Simulation summary

When the (100) surface of MgPtIn (I4mm) (8.7 Å film) is calculated with MACE-MPA-0 (machine-learned potential), the surface energy γ is 1.02 J/m2. We ran DFT-r2SCAN on monoclinic InBiNa₂Se₄ (P2/m, No. 10) and found that its lattice parameter a is 7.120 Å, its cell parameter along the b axis is 4.098 Å, its c is 7.400 Å and its β angle of the conventional unit cell is 108.6 degrees. When the W_Co defect in Heusler AlCo₂Ta (on 1 of 16 sublattice sites) is calculated with PET-OMat-S (machine-learned potential), the substitution energy E_sub is 1.66 eV. We ran DFT-r2SCAN on monoclinic GaAlSb₂O₈ (Cm, No. 8) and found that its volume per atom is 12.1 Å^3/atom. When orthorhombic TiBaO₃ (C222₁, No. 20) is calculated with TASK, the calculated widest band gap in the vicinity of the Fermi level is 2.970 eV and the calculated ε(lowest unoccupied) − ε(highest occupied) is 2.970 eV. In experiments on TiBaO3 (P4mm), the band gap is 3.25 eV. We ran DFT (LDA) on the As_Se defect (site 4 of 6) in monoclinic Al₂GaCu₃Se₆ (C2, No. 5) (on 1 of 12 sublattice sites) (remark: doubtful: it includes the strain energy of another functional's geometry) and found that its substitution energy E_sub is 1.30 eV. We ran HSE03 on the (010) surface of YScN2 (C2/m) (5.0 Å film) and found that its ionization potential (IP) is 2.98 eV. We ran PET-MAD-S 1.6 (machine-learned potential) on orthorhombic AuPt₃La (Imm2, No. 44) and found that its volume per atom is 19.7 Å^3/atom. We ran PET-OMat-S+D3(BJ) (machine-learned potential) on orthorhombic InAuTe₂ (Pccm, No. 49) (remark: doubtful: it relaxed to a cell whose proportions differ from the given one's by over 8%) and found that its E_f is -0.16 eV atom⁻¹. We ran HISS on rhombohedral MnSrF₆ (R-3m, No. 166) and found that its calculated widest band gap in the vicinity of the Fermi level is 6.375 eV, its calculated ε(lowest unoccupied) − ε(highest occupied) is 6.375 eV and its largest on-site spin moment is 2.656 μB. We ran r2SCAN+rVV10 on the Br_O defect in hexagonal Zr₃O (P6₃22, No. 182) (on 1 of 6 sublattice sites) and found that its density of states within about 0.4 eV of the Fermi energy is 0.645 states/eV per atom. When the Ni_N defect in cubic AgBC₄N₄ (P-43m, No. 215) (on 1 of 16 sublattice sites) is calculated with PBEsol+SOC, the net μ_spin per cell is 1.002 μB, the largest on-site spin moment is 0.306 μB and the maximum magnitude of the site-projected orbital moment is 0.301 μB. When the orthorhombic Cu₂ScSi (001) surface (Cmcm, No. 63) (thickness t = 12.6 Å) is calculated with r2SCAN+D3(BJ)-ATM, the WF is 3.98 eV. When monoclinic Fe₄V₃TaP₄ (Pm, No. 6) is calculated with DFT-r2SCAN, the density of states within about 0.4 eV of the Fermi energy is 0.591 states/eV per atom and the VFeP–TaFeP mixing energy (Pnma endmembers as reference) is 4.782 meV atom⁻¹. When tetragonal PdBaSiGe₂ (I4mm, No. 107) is calculated with DFT-PBEsol, the c33 is 134.7 GPa, the c44 is 53.00 GPa, the Poisson's ratio from the Hill-averaged bulk and shear moduli is 0.275, the polycrystalline longitudinal elastic wave velocity v_l is 4.606 km s⁻¹, the transverse acoustic velocity v_T in polycrystalline form is 2.565 km s⁻¹ and the Debye temperature Θ_D from the average sound velocity is 311.0 K. We ran DFT (LDA) on the Ga_Si defect in orthorhombic ordered TiSi₀.₅Ge₁.₅ (C222, No. 21) (on 1 of 6 sublattice sites) and found that its density of states within about 0.4 eV of the Fermi energy is 0.419 states/eV per atom.